Computed values

## ScB12 (space group Fm-3m), (001) surface, 7.4 Å film
optB88-vdW results
density of states within about 0.2 eV of the Fermi level: 0.242 states/eV per atom

## greenockite (cadmium(II) sulfide), (10-10)-oriented surface, 10.9-Å-thick slab
PBE+D3 results
electron affinity: 4.5 eV
measured: CdS (P63mc): electron affinity = 4.5 eV (n-type)

## B1 scandium(III) nitride(0 0 1) slab, 4.5-Å-thick slab
revPBE results
electron affinity: 2.7 eV

## zinc-blende Si0.5Ge0.5, substitutional carbon impurity at the germanium site, 6.25% C substitution
HSE06@PBE results
theoretical widest gap near the Fermi level: 0.977 eV
theoretical gap between filled and empty levels: 0.977 eV
measured: Si0.5Ge0.5 (alloy, amorphous): optical gap = 1.43 eV (film, hydrogenated a-Si,Ge:H, about 50 at.% Ge, magnetron sputtered, Tauc plot)

## ordered MoS0.5SeTe0.5 (space group P3m1), substitutional bromine impurity at the selenium site (site 1 of 2), substituted fraction x = 1/8
vdW-DF results
theoretical widest gap near the Fermi level: 0.483 eV
theoretical gap between filled and empty levels: 0.000 eV

## PbSnO2 (space group P4/nmm), isolated sheet, thickness of 3 layers
PBE+D3(BJ) results
mean distance to the nearest neighbour: 2.279 Å
height between the outermost atoms: 12.35 Å
mean spacing of the layers: 4.981 Å

## rock-salt aluminium arsenide(1 1 0) slab, 13.0-Å-thick slab
rSCAN results
theoretical band gap: 0.0 eV
measured: bulk AlAs (zincblende, F-43m): band gap = 2.15 eV (298 K)

## ordered Mg0.5Cd0.5Cr2Se4 (space group F-43m)
MACE-MPA-0 (machine-learned potential) results
shear modulus (Hill average): 21.37 GPa
Young's modulus (Hill average): 57.73 GPa
highest zone-centre vibration of the computed cell: 279.4 cm⁻¹
energy of mixing from CdCr2Se4 and MgCr2Se4 in the Fd-3m structure: -0.745 meV/atom
Poisson's ratio (Hill average): 0.351
longitudinal speed of sound in a polycrystal: 4.275 km/s

## Si4Ge3Sn (space group Pm), neutral Ge vacancy (site 1 of 3), under +0.75% of biaxial strain in the (100) plane (on the ordered crystal's own axes), 32-atom cell
PBEsol results
net spin moment of the cell: 0.001 μB
largest spin moment on one atom: 0.000 μB

## Cd8SeS3Te4 (space group P3m1)
PBEsol results
elastic constant C33: 85.89 GPa
elastic constant C44: 9.86 GPa
highest zone-centre vibration of the computed cell: 278.0 cm⁻¹
Poisson's ratio (Hill average): 0.393
longitudinal speed of sound in a polycrystal: 3.495 km/s
transverse speed of sound in a polycrystal: 1.466 km/s

## AlBN2 (space group P3m1)
PBE results
lattice constant a: 2.863 Å
lattice constant c: 9.410 Å
density: 3.272 g/cm³
mean distance to the nearest neighbour: 1.666 Å
shortest distance between two atoms: 1.521 Å

## TiGeN2O (space group Cc)
GW (G₀W₀@PBE) results
theoretical band gap: 4.4 eV

## Nb2CO (space group P-6m2), neutral boron at an interstitial site, calculated in a cell of 36 atoms
PBE results
density of states within about 0.4 eV of the Fermi level: 0.249 states/eV per atom

## ZrHfO4 (space group I-4m2), (100) surface, 4.0 Å film
PBEsol results
remark: doubtful: it includes the strain energy of another functional's geometry
surface energy: 0.9 J/m2

## RuCuAl4 (space group P4/nmm), (100) surface, 4.1 Å film
PBE results
work function: 4.4 eV

## α-hexacelsian (barium aluminum silicate), substitutional tin impurity at the silicon site, substituted fraction x = 1/6
HSE06@PBE results
theoretical widest gap near the Fermi level: 5.866 eV
theoretical gap between filled and empty levels: 5.866 eV

## Nb2WCrN2(1 1 0) slab (space group P4mm), 6.5-Å-thick slab
optB88-vdW results
remark: doubtful
work function: 3.8 eV

## ordered In0.2Al0.8P0.6As0.4 (space group R3m), neutral aluminum-on-phosphorus antisite (next to 3 Al and 1 In), calculated in a cell of 40 atoms
PBEsol results
remark: doubtful
net spin moment of the cell: 0.220 μB
largest spin moment on one atom: 0.019 μB

## InGa3Al2P6 (space group P1), neutral aluminum monovacancy (site 2 of 2), calculated in a cell of 24 atoms
PBE results
mean outward shift of the defect site's first shell of neighbours: -0.053 Å
largest shift of a host atom: 0.370 Å

## tetragonal tin difluoride(0 0 1) slab, 10.2-Å-thick slab
PBE results
ionization energy: 5.2 eV

## MgIn2SnN4 (space group Pm)
PBEsol results
bulk modulus: 130 GPa

## MnFeCl4 (space group C2/m), isolated sheet, thickness of 2 layers
PBE results
work function: 5.4 eV

## cobalt blue (CoAl2O4), neutral aluminum monovacancy, calculated in a cell of 28 atoms
PBE results
remark: doubtful
net spin moment of the cell: 0.001 μB
largest spin moment on one atom: 2.865 μB

## sillimanite (Al2SiO5) (space group Pnma), neutral Al vacancy (4-fold site), 32-atom cell, from the pure elements
SevenNet-l3i5 (machine-learned potential) results
formation energy: 12.5 eV

## Al4B4N4As3P (space group P-6m2)
PBE+D3(BJ) results
volume: 15 Å³/atom

## PaPt3(0001) slab (space group P63/mmc), 5.0-Å-thick slab
r2SCAN+SOC results
theoretical band gap: 0.0 eV

## disodium sulfide (Na2S), (111)-cut slab, ≈11 Å thick, Na → K substitution at the outermost Na sites
HSE06@PBE results
theoretical band gap: 2.2 eV

## WSiO4(1 1 0) slab (space group I41md), 4.3-Å-thick slab
PBEsol results
ionization energy: 5.7 eV

## corundum-type Ti2O3 (space group R-3c)
revPBE results
remark: doubtful
density of states within about 0.2 eV of the Fermi level: 0.418 states/eV per atom

## Au3AgIn(11-20) slab (space group P3m1), 6.9-Å-thick slab
r²SCAN results
remark: doubtful
density of states within about 0.2 eV of the Fermi level: 0.382 states/eV per atom

## W2MoSi6(1 0 0) slab (space group C2/m), 15.6-Å-thick slab
r2SCAN+SOC results
remark: doubtful: it includes the strain energy of another functional's geometry
surface energy: 2.6 J/m2

## PbSO3 (space group P21/m), (010) surface, 5.3 Å film
PBEsol results
theoretical smallest direct gap: 3.400 eV